Calculated properties

Formula	Space group	Case	Functional	Remark	Result
Mg-substituted GaP (F-43m, 3.12% Mg occupancy on the Ga site, 7.7×10²⁰ cm⁻³)	-	neutral dopants in a periodic supercell, undoped r2SCAN lattice parameters, without SOC	LAK on r2SCAN geometries	not checked against measurements	conduction valley offset ΔE$_L$ from the band edge (undoped host) 0.230 eV; doping-induced change in the conduction valley offset E$_L$ − E$_c$ -0.007 eV; energy separation of the Γ valley from the lowest conduction band minimum in the undoped crystal 0.665 eV; doping shift ΔE$_Γ$ − ΔE$_c$ of the CB valley at Γ relative to the band edge 0.042 eV
AlCl$_2$* dissociating to AlCl* + Cl* on Al/Cu-terminated θ-CuAl$_2$(101)	-	-	optB88-vdW//rev-vdW-DF2	this method puts whole depositions too far uphill	reaction energy E$_{rxn}$, non-interacting separate adsorbates 0.01 eV
α-cristobalite SiO2(101) with 2.4 OSiMe3 and 2.4 OH per nm²	-	band of the rock of CH3 bonded to Si (mixed with the antisymmetric Si-C stretch of CH3 bonded to Si; motion of the slab's own bonds; the 3rd highest in wavenumber of 3 such; 9 modes per cell), 1.6 nm² cell	r2SCAN+rVV10	such values missed their lab check in r2SCAN+rVV10; one of several forms of this termination; less sure, as it couples to atoms that were held	mean harmonic wavenumber weighted by IR intensity 679 cm-1; harmonic frequency with H replaced by D 529 cm-1
Ga at an Ta site in a-Ta$_4$N	-	averaged over the different sites	PBEsol on r2SCAN geometries	not checked against measurements; a learned potential made the glass	E$_{sub}$ with μ_Ga and μ_Ta set to the bulk elements 0.53 eV
(Si, C)-codoped rock-salt Al$_{0.67}$Sc$_{0.33}$N with 2.08% of the cations replaced by Si and 2.08% of the anions by C	-	unstressed, disorder represented by a single Al$_{31}$Sc$_{16}$SiCN$_{47}$ quasirandom cell	r²SCAN	not checked against measurements	a lattice parameter 4.221 angstrom
dissociation step *HCOOH → *HCO + *OH on Cl/Mo(321) with 7.2 Cl atoms per nm² already on the surface	-	1.11 nm² surface supercell	harmonic transition-state theory on r2SCAN+rVV10//rev-vdW-DF2	the same calculation in rev-vdW-DF2 missed its lab check on clean surfaces' barriers; the layer rearranges into a higher form than its reference, and a lower one may exist	200 °C forward rate constant, log10(k/s⁻¹) 7.8; 300 °C forward rate constant, log10(k/s⁻¹) 8.7; 400 °C forward rate constant, log10(k/s⁻¹) 9.4
Ru(cymene)(chd) adsorbed on Ru(10-15) precovered with 0.6 cymene per nm²	-	1.69 nm² cell, chd: 1,3-cyclohexadiene, cymene: p-cymene	optB88-vdW//rev-vdW-DF2	the same calculation in rev-vdW-DF2 missed its lab check on clean surfaces; an adsorbate's ring lies on the surface, and has nearly left its metal; it may split as it lands; the search may have missed a lower arrangement of the layer	adsorption energy E$_{ads}$ (negative = bound) -5.05 eV; change in adsorption energy relative to the clean surface (positive = weaker binding) 0.46 eV
non-crystalline In-Ga oxide of metal composition In:Ga = 2:1	-	O atom (bonded to 4 In; 2.63 Å from the defect) at an O vacancy (charge 0; the missing O was bonded to 4 In; nearest metals In at 1.6 Å, In at 2.2 Å, In at 2.2 Å, In at 2.6 Å and In at 3.6 Å)	HSE06 on r2SCAN geometries	such values missed their lab check; a learned potential made the glass	¹⁷O quadrupole coupling constant (C_Q) -1.52 MHz
diamond cubic Si	-	substitutional Au impurity paired with an interstitial vanadium atom, lowest-energy configuration for each charge state	HSE06	the spin is unsure	charge-state transition level (+/0) referenced to the VBM 0.30 eV; pressure dependence of the (+1/0) level above E$_V$, d(E$_T$ − E$_V$)/dP -5 meV/GPa; pressure dependence of the (+1/0) level depth below E$_C$, d(E$_C$ − E$_T$)/dP -13 meV/GPa
wurtzite GaN	P63mc	Li on Ga's site next to Sn on Ga's site, charge -1, Cs symmetry, local vibrational mode: the 6th highest of 9, mainly a stretch of N-Li, in a phonon gap	r²SCAN	its lab check passed, but had no case like this	harmonic frequency shift on replacing the defect's ⁷Li with ⁶Li 2.4 cm-1; ν$_{harm}$(¹⁵N) − ν$_{harm}$(¹⁴N) for substitution of one N at a distance of 2.03 Å from the defect Li -8.1 cm-1
SiH$_3$CH$_3$ on the Si-terminated IrSi(011) surface (axes b < a < c) with a precoverage of 8.9 Cl per nm²	-	1.57 nm² surface supercell	rev-vdW-DF2	-	carbon–hydrogen bond length in the adsorbate 1.10 angstrom; carbon–silicon bond length in the adsorbate 1.88 angstrom; maximum Si–H bond distance in the adsorbate 1.50 angstrom
bare Ir(111)	-	band of the antisymmetric C-H stretch of CH3 bonded to C (mixed with the symmetric C-H stretch of CH2 bonded to C and Ir; 2 modes per cell) at the reacting site before the step Et* + H* → C2H6 (earlier: C2H6 dissociates at a bond to H), 1.0 nm² cell	PBEsol	such values missed their lab check in r2SCAN+rVV10	mean harmonic wavenumber weighted by IR intensity 2956 cm-1
amorphous multicomponent oxide with In, Ga and Zn cations in a mole ratio of 1:1:4	-	O atom (bonded to 2 In and 2 Zn; 3.18 Å from the defect) at an O vacancy with one H 3.8 Å away (charge -1; as H on metal; the missing O was bonded to 1 In, 1 Ga and 2 Zn; the metals nearest to the vacant site are Zn at 1.6 Å, In at 1.6 Å, Zn at 2.1 Å, Zn at 2.4 Å and Ga at 2.9 Å)	HSE06 on r2SCAN geometries	such values missed their lab check; a learned potential made the glass; it may ionize in a larger cell; metals trap two of the electrons, and in HSE06 such forms are almost never as stable as charge +1	¹⁷O quadrupole coupling constant (C_Q) 4.88 MHz
interstitial hydrogen near the interface between amorphous HfO$_2$ and monolayer WSe$_2$	-	site in a-HfO$_2$ at 5.3 Å from interface no. 1, bound to 1 O in the +1 state and to 3 Hf in the -1 state	TASK	one site in one model; one charge is only metastable; the same calculation in HSE06 missed its lab check	E$_t$ − E$_V$ (0/-1, ML WSe$_2$) -0.54 eV
anatase TiO$_2$	I4$_1$/amd, tetragonal	Cu-for-Ti substitution, total spin moment of 4 μB in the +1 charge state and 3 μB in the 0 charge state	DD-r2SCAN	the same atoms are lower as another defect; such values missed their lab check	vertical optical emission energy, conduction band to defect, charge +1 before capture 1.84 eV
cubic Cu	Fm$\bar{3}$m, cubic	cleavage fracture on a (100) plane decorated with In_Cu substitutional defects, indium sheet concentration 3.92/nm², equivalent to 1 in every 4 primitive planar cells, neutral supercell, split at an interlayer distance of 1.79 Å	PBEsol on rescaled r2SCAN geometries	not checked against measurements	W$_{sep}$(with In) − W$_{sep}$(pure) per In atom for rigid cleavage -0.86 eV; critical stress σ$_c$ for rigid cleavage, estimated at the r²SCAN peak-stress opening 21.2 GPa; relative change in peak traction compared with the pure crystal, estimated at the r2SCAN peak opening -14.9 %
substitutional Pt on one Al site 2.9 Å below the Al-terminated NiAl(100) surface	-	-	RPBE on rescaled rev-vdW-DF2 geometries	the same calculation in rev-vdW-DF2 missed its lab check on pure metals	segregation energy ΔE$_{seg}$ referenced to a like site 5.7 Å beneath the surface (negative values favour this site) -0.60 eV
CoF2(110)	-	reaction Co(hfac)2* → Co vacancy + Co(hfac)2(g) at a top Co atom (originally bonded to 5 F), 1.25 nm² cell	RPBE//r2SCAN+rVV10	not checked against measurements; another spin state is close in energy; its electronic state is in doubt	ΔE$_{des}$ of the etch product -1.46 eV
Ge-substituted InSb (F-43m, 1.56% Ge occupancy on the Sb site, 2.3×10²⁰ cm⁻³)	-	periodically repeated neutral impurity, at the pure host's r2SCAN+rVV10 lattice constants, SOC not included	TASK on r2SCAN geometries	not checked against measurements	Fermi level penetration into the valence band (rigid bands of the pure host, same hole density) 0.134 eV; rigid-band density of states at the Fermi level of the undoped host at the same hole concentration 2.6e+21 per eV per cm³
θ-Al2O3	C2/m	Ga on Al's site next to a vacancy of O, charge -1, spin 1/2, on the Al site with 4 O at a mean 1.77 Å and the O site with 3 Al at a mean 1.79 Å, about C1 symmetry, nucleus: O with 3 Al at 1.88 to 1.94 Å and 1 Ga at 1.99 Å, 4.54 Å from the atom with the most spin	PBEsol on HSE06 geometries	-	isotropic hyperfine parameter a for ¹⁷O -57.3 MHz; A$_{dip}$(¹⁷O) (A∥ = A$_{iso}$ + 2A_dip) -6.57 MHz; e²qQ/h for ¹⁷O -0.71 MHz; Voronoi spin population of the atom 0.046 electrons
free-standing GeO$_2$ in the rutile structure (P42/mnm, (101) slab, thickness = 6 cation layers)	-	2×1 supercell of 46 Å², on each face 1 O sites each replaced by 2 Cl	r2SCAN+rVV10	not checked against measurements	effective coordination number in cation layer 1, counted from the surface with the higher vacuum level 4.4; effective coordination number in cation layer 2, counted from the surface with the higher vacuum level 6.0; effective coordination number in cation layer 3, counted from the surface with the higher vacuum level 6.0; effective coordination number in cation layer 4, counted from the surface with the higher vacuum level 6.0; effective coordination number in cation layer 5, counted from the surface with the higher vacuum level 6.0; effective coordination number in cation layer 6, counted from the surface with the higher vacuum level 4.6
Hf$_{0.5}$Zr$_{0.5}$O$_2$ (polar orthorhombic, No. 29) doped with Al and Ta on 6.25% and 6.25% of the cation sites respectively	-	(001) film with ε$_{xx}$ = ε$_{yy}$ = -2% in the film plane, one Hf$_{14}$Zr$_{14}$Al$_2$Ta$_2$O$_{64}$ SQS supercell, all polar units switched together via the tetragonal phase	PBEsol	the same calculation in r2SCAN+rVV10 missed its lab check; the tetragonal structure is distorted; real films switch at far lower fields	theoretical intrinsic coercivity from the steepest slope of the polarization-reversal path, forward 14.9 MV/cm; intrinsic coercive field from max. dE/dP along the path, backward switching 17.9 MV/cm
ordered Hf$_{0.5}$Zr$_{0.5}$O$_2$	Pc, monoclinic	Mg-for-Hf substitution paired with an Y-for-Hf substitution, polar orthorhombic phase, Hf and Zr in alternate (001) planes, charge 0, spin 1/2, about C1 symmetry, nucleus: Mg with 6 O at 1.98 to 2.32 Å, part of the defect, 3.04 Å from the atom with the most spin	r2SCAN on HSE06 geometries	a lower, rearranged state exists	magnesium-25 quadrupole coupling constant eQV_zz/h 9.52 MHz; Voronoi spin population of the atom 0.000 electrons
amorphous multicomponent oxide with In, Ga and Zn cations in a mole ratio of 2:3:1	-	O atom (neighbours Ga at 1.84 Å (which has 4 O), Ga at 1.85 Å (4 O), In at 2.25 Å (6 O); 2.57 Å from the defect) at interstitial H (charge -1; as H on metal; nearest metals Ga at 1.5 Å, Ga at 2.4 Å, Ga at 2.8 Å, Ga at 3.1 Å and Ga at 3.3 Å)	LAK on r2SCAN geometries	such values missed their lab check; a learned potential made the glass; usually not the lowest form at this charge; includes a lasting rearrangement of the glass	¹⁷O quadrupole coupling constant (C_Q) 4.36 MHz; asymmetry η$_Q$ of the quadrupole coupling tensor 0.56
hexagonal Os	P6$_3$/mmc, hexagonal	Ta diffusing by the vacancy mechanism, substituting for Os, as a complex with a vacant Os site	r²SCAN	not checked against measurements	migration barrier within the (001) plane 3.22 eV; upper limit on the migration energy for diffusion in all three dimensions 3.35 eV; E$_{saddle}$,max (solute hops) − E$_{min}$ (solute–vacancy pair) 2.24 eV; impurity–vacancy binding energy (positive if attractive) 0.18 eV
w-AlN	-	Ta-for-Al substitution, q = -1, S = 3/2, approximate Cs symmetry	PBEsol on HSE06 geometries	sensitive to the k-mesh	net unpaired spin on all aluminum atoms combined 0.70 electrons; net unpaired spin on all nitrogen atoms combined 0.83 electrons; net unpaired spin on all tantalum atoms combined 1.48 electrons
a shorted capacitor of polar (Pca21) ZrO2 (001) between N-ended ZrN(111) electrodes	-	8 cation planes thick, rock-salt ZrN strained to fit the film, single domain, polarization counted from cubic fluorite, at the interface that the polarization points away from	r2SCAN+rVV10	not checked against measurements; the electrode is strained by up to 6.2%; an electrode reconstructed; an interface reacted; the film reconstructed here	surface density of atomic contacts between the film's zirconium and the electrode's zirconium 17.5 per nm²; min. Zr–Zr contact length, film to electrode 3.30 angstrom; mean separation of contacting Zr atoms, one in the film and one in the electrode 3.69 angstrom
oxygen interstitial close to the amorphous HfO$_2$/amorphous InGaZn$_4$O$_7$ interface	-	2.4 Å from interface 1 in a-HfO$_2$, coordinated by 3 Hf and 1 O in the +2 charge state and by 4 Hf in the -2 charge state	HSE06	one site in one model; the defect moves or rebonds away from this site	integrated spin density in charge state -2 0.00 μB; minimum bond length at the O atom (O–Hf bond), charge state -2 2.130 angstrom; IAO partial charge on O (charge state -2) -0.81 e
zinc-blende GaSb	F-43m	W on Ga's site, charge +1, 2 unpaired electrons	PBEsol	the host's gap nearly or wholly closes in this functional	harmonic tungsten–antimony stretch constant for the 4 closest antimony atoms 8.9 eV/Å²
gas-phase dissociative electron attachment e⁻ + P(SiMe3)Cl2 → PCl2 + SiMe3⁻	-	-	ωB97M-V//ωB97X-D3(BJ)	not checked against measurements	E$_{th}$ (thermochemical, 0 K) 2.06 eV
tetragonal Pt$_2$Si	I4/mmm, tetragonal	-	PBEsol on rescaled r2SCAN geometries	not checked against measurements	area-normalized bulk ballistic conductance G$_{bal}$/A along [100] at room temperature 0.500 ×10¹⁵ S/m²
non-crystalline Ga-Zn oxide of metal composition Ga:Zn = 5:1	-	O atom (bonded to 2 Ga and 2 Zn at 1.82 to 2.29 Å), quenched structure 3, no defects	LAK on r2SCAN geometries	such values missed their lab check; a learned potential made the glass; the sign means little, as η is near 1	¹⁷O quadrupole coupling constant (C_Q) 3.24 MHz